DFT results

r²SCAN predicts that an O vacancy (charge +1; the missing O was bonded to 2 In, 1 Ga and 1 Zn; nearest metals Ga at 2.0 Å, Zn at 2.5 Å, In at 2.7 Å, In at 3.1 Å and In at 3.6 Å) in amorphous In-Ga-Zn oxide (In:Ga:Zn = 3:2:1) (remark: not checked against measurements; a learned potential made the glass; it may ionize in a larger cell; this form is never the stable one in HSE06) has an overall ESR hyperfine broadening from In, Ga and H nuclei (standard deviation σ) of 91.1 mT, an overall ESR hyperfine broadening from In, Ga and H nuclei (standard deviation σ, single dominant nucleus excluded) of 46.0 mT and a spin-density participation ratio normalised to a cell of about 170 atoms of 0.036.
HSE06 on r2SCAN geometries gives an O vacancy holding one H (charge 0; as H on metal; the missing O was bonded to 3 Ga; nearest metals Ga at 1.9 Å, Ga at 2.0 Å, Ga at 3.0 Å, Ga at 3.0 Å and Ga at 3.0 Å) in amorphous Ga2O3 (remark: not checked against measurements; a learned potential made the glass; this form is never the stable one in HSE06) an overall ESR hyperfine broadening from In, Ga and H nuclei (standard deviation σ) of 141.1 mT, an overall ESR hyperfine broadening from In, Ga and H nuclei (standard deviation σ, single dominant nucleus excluded) of 7.9 mT and a spin-density participation ratio normalised to a cell of about 180 atoms of 0.023.
HSE06 on r2SCAN geometries predicts that an O vacancy (charge +1; the missing O was bonded to 2 In and 2 Zn; nearest metals In at 2.0 Å, Zn at 2.1 Å, Zn at 2.3 Å, In at 2.8 Å and Zn at 3.2 Å) in amorphous In-Ga-Zn oxide (In:Ga:Zn = 1:3:2) (remark: not checked against measurements; a learned potential made the glass; this form is never the stable one in HSE06) has an overall ESR hyperfine broadening from In, Ga and H nuclei (standard deviation σ) of 386.0 mT, an overall ESR hyperfine broadening from In, Ga and H nuclei (standard deviation σ, single dominant nucleus excluded) of 7.0 mT and a spin-density participation ratio normalised to a cell of about 170 atoms of 0.034.
r²SCAN gives an O vacancy holding one H (charge 0; as H on metal; the missing O was bonded to 3 In and 1 Zn; nearest metals In at 1.8 Å, Zn at 2.2 Å, In at 2.5 Å, In at 2.7 Å and In at 2.8 Å) in amorphous InGaZnO4 of low density (5.53 g/cm³) (remark: not checked against measurements; a learned potential made the glass; it may ionize in a larger cell; this form is never the stable one in HSE06) an overall ESR hyperfine broadening from In, Ga and H nuclei (standard deviation σ) of 259.8 mT, an overall ESR hyperfine broadening from In, Ga and H nuclei (standard deviation σ, single dominant nucleus excluded) of 19.0 mT and a spin-density participation ratio normalised to a cell of about 170 atoms of 0.047.
HSE06 on r2SCAN geometries predicts that an O vacancy (charge +1) in In-Ga-Zn oxide (amorphous, 1:1:2 metal atomic ratio) (remark: not checked against measurements; a learned potential made the glass; such forms are almost never the stable ones; some sites may ionize in a larger cell; some sites aren't minima in HSE06) has a site-averaged root-mean-square width of the overall ESR hyperfine envelope from In, Ga and H nuclei (36 sites) of 183.7 mT, a standard deviation σ of the entire electron paramagnetic resonance spectrum due to indium, gallium and hydrogen hyperfine splittings, smallest of 36 sites of 16.2 mT, a SD of the complete ESR hyperfine pattern from In, Ga and H (maximum of 36 sites) of 557.2 mT and a 1σ spread among 36 sites in the standard deviation of the whole electron spin resonance pattern due to indium, gallium and hydrogen hyperfine splittings of 163.8 mT.
HSE06 on r2SCAN geometries gives an O vacancy (charge +1; the missing O was bonded to 2 In, 1 Ga and 1 Zn; nearest metals Ga at 1.8 Å, Zn at 1.9 Å, In at 2.7 Å, In at 2.8 Å and Zn at 3.3 Å) in In-Ga-Zn oxide (amorphous, 2:1:2 metal atomic ratio) (remark: not checked against measurements; a learned potential made the glass; this form is never the stable one in HSE06) an overall ESR hyperfine broadening from In, Ga and H nuclei (standard deviation σ) of 39.7 mT, an overall ESR hyperfine broadening from In, Ga and H nuclei (standard deviation σ, single dominant nucleus excluded) of 10.7 mT and a spin-density participation ratio normalised to a cell of about 160 atoms of 0.049.
LAK on r2SCAN geometries gives an O vacancy (charge +1; the missing O was bonded to 1 In, 2 Ga and 1 Zn; nearest metals Ga at 1.8 Å, Zn at 2.3 Å, Ga at 2.4 Å, In at 2.5 Å and Ga at 3.6 Å) in In-Ga-Zn oxide (amorphous, 1:2:1 metal atomic ratio) (remark: not checked against measurements; a learned potential made the glass; this form is never the stable one in HSE06) an overall ESR hyperfine broadening from In, Ga and H nuclei (standard deviation σ) of 86.1 mT, an overall ESR hyperfine broadening from In, Ga and H nuclei (standard deviation σ, single dominant nucleus excluded) of 7.8 mT and a spin-density participation ratio normalised to a cell of about 170 atoms of 0.035.
HSE06 on r2SCAN geometries predicts that an O vacancy (charge +1; the missing O was bonded to 1 In, 1 Ga and 1 Zn; nearest metals Ga at 1.7 Å, Zn at 1.9 Å, In at 2.1 Å, In at 3.2 Å and Ga at 3.3 Å) in In-Ga-Zn oxide (amorphous, 4:2:3 metal atomic ratio) (remark: not checked against measurements; a learned potential made the glass; this form is never the stable one in HSE06) has an overall ESR hyperfine broadening from In, Ga and H nuclei (standard deviation σ) of 90.3 mT, an overall ESR hyperfine broadening from In, Ga and H nuclei (standard deviation σ, single dominant nucleus excluded) of 10.7 mT and a spin-density participation ratio normalised to a cell of about 170 atoms of 0.035.
r²SCAN gives an O vacancy holding one H (charge 0; as H on metal; the missing O was bonded to 3 Ga; nearest metals Ga at 1.8 Å, Ga at 2.1 Å, Ga at 2.3 Å, Ga at 3.2 Å and Ga at 3.3 Å) in non-crystalline In-Ga oxide of metal composition In:Ga = 1:5 (remark: not checked against measurements; a learned potential made the glass; it may ionize in a larger cell; this form is never the stable one in HSE06) an overall ESR hyperfine broadening from In, Ga and H nuclei (standard deviation σ) of 295.9 mT, an overall ESR hyperfine broadening from In, Ga and H nuclei (standard deviation σ, single dominant nucleus excluded) of 30.5 mT and a spin-density participation ratio normalised to a cell of about 180 atoms of 0.041.
r²SCAN gives an O vacancy (charge +1; the missing O was bonded to 1 Ga and 2 Zn; nearest metals Ga at 1.7 Å, Zn at 2.0 Å, Zn at 2.1 Å, Zn at 2.9 Å and Zn at 3.8 Å) in amorphous Ga-Zn oxide (Ga:Zn = 1:1) (remark: not checked against measurements; a learned potential made the glass; this form is never the stable one in HSE06) an overall ESR hyperfine broadening from In, Ga and H nuclei (standard deviation σ) of 90.3 mT, an overall ESR hyperfine broadening from In, Ga and H nuclei (standard deviation σ, single dominant nucleus excluded) of 2.2 mT and a spin-density participation ratio normalised to a cell of about 160 atoms of 0.037.
r²SCAN gives an O vacancy (charge +1; the missing O was bonded to 1 In and 2 Ga; nearest metals Ga at 1.8 Å, In at 1.9 Å, Ga at 2.8 Å, Ga at 3.2 Å and Ga at 3.6 Å) in amorphous In-Ga-Zn oxide (In:Ga:Zn = 2:3:1) (remark: not checked against measurements; a learned potential made the glass; this form is never the stable one in HSE06) an overall ESR hyperfine broadening from In, Ga and H nuclei (standard deviation σ) of 201.9 mT, an overall ESR hyperfine broadening from In, Ga and H nuclei (standard deviation σ, single dominant nucleus excluded) of 43.8 mT and a spin-density participation ratio normalised to a cell of about 170 atoms of 0.047.
r²SCAN gives an O vacancy holding one H (charge 0; as H on metal; the missing O was bonded to 3 Ga; nearest metals Ga at 1.7 Å, Ga at 1.9 Å, Ga at 2.1 Å, Zn at 2.6 Å and Zn at 3.4 Å) in non-crystalline Ga-Zn oxide of metal composition Ga:Zn = 1:2 (remark: not checked against measurements; a learned potential made the glass; it may ionize in a larger cell; this form is never the stable one in HSE06) an overall ESR hyperfine broadening from In, Ga and H nuclei (standard deviation σ) of 85.4 mT, an overall ESR hyperfine broadening from In, Ga and H nuclei (standard deviation σ, single dominant nucleus excluded) of 8.9 mT and a spin-density participation ratio normalised to a cell of about 160 atoms of 0.041.
r²SCAN predicts that an O vacancy (charge +1; the missing O was bonded to 3 In and 1 Zn; nearest metals In at 2.1 Å, Zn at 2.2 Å, In at 2.2 Å, In at 2.6 Å and Ga at 3.3 Å) in In-Ga-Zn oxide (amorphous, 2:1:1 metal atomic ratio) (remark: not checked against measurements; a learned potential made the glass; it may ionize in a larger cell; this form is never the stable one in HSE06) has an overall ESR hyperfine broadening from In, Ga and H nuclei (standard deviation σ) of 214.7 mT, an overall ESR hyperfine broadening from In, Ga and H nuclei (standard deviation σ, single dominant nucleus excluded) of 143.3 mT and a spin-density participation ratio normalised to a cell of about 170 atoms of 0.117.
LAK on r2SCAN geometries predicts that an O vacancy (charge +1; the missing O was bonded to 1 Ga and 2 Zn; nearest metals Zn at 1.5 Å, Ga at 2.0 Å, Zn at 2.8 Å, Ga at 3.0 Å and Zn at 3.1 Å) in non-crystalline Ga-Zn oxide of metal composition Ga:Zn = 2:1 (remark: not checked against measurements; a learned potential made the glass; this form is never the stable one in HSE06) has an overall ESR hyperfine broadening from In, Ga and H nuclei (standard deviation σ) of 25.6 mT, an overall ESR hyperfine broadening from In, Ga and H nuclei (standard deviation σ, single dominant nucleus excluded) of 1.9 mT and a spin-density participation ratio normalised to a cell of about 170 atoms of 0.046.
HSE06 on r2SCAN geometries predicts that interstitial H (charge 0; as H on metal; nearest metals Zn at 1.8 Å, Zn at 1.8 Å, Ga at 2.4 Å, Ga at 2.7 Å and Zn at 3.0 Å) in In-Ga-Zn oxide (amorphous, 1:3:6 metal atomic ratio) (remark: not checked against measurements; a learned potential made the glass; the structure isn't a minimum in HSE06; this form is never the stable one in HSE06) has an overall ESR hyperfine broadening from In, Ga and H nuclei (standard deviation σ) of 17.0 mT, an overall ESR hyperfine broadening from In, Ga and H nuclei (standard deviation σ, single dominant nucleus excluded) of 1.6 mT and a spin-density participation ratio normalised to a cell of about 150 atoms of 0.038.
r²SCAN predicts that interstitial H (charge 0; as H on metal; nearest metals Zn at 1.8 Å, Zn at 1.8 Å, Ga at 3.1 Å, In at 3.1 Å and Zn at 3.2 Å) in In-Ga-Zn oxide (amorphous, 1:1:4 metal atomic ratio) (remark: not checked against measurements; a learned potential made the glass; the structure isn't a minimum in HSE06; this form is never the stable one in HSE06) has an overall ESR hyperfine broadening from In, Ga and H nuclei (standard deviation σ) of 13.4 mT, an overall ESR hyperfine broadening from In, Ga and H nuclei (standard deviation σ, single dominant nucleus excluded) of 5.5 mT and a spin-density participation ratio normalised to a cell of about 160 atoms of 0.047.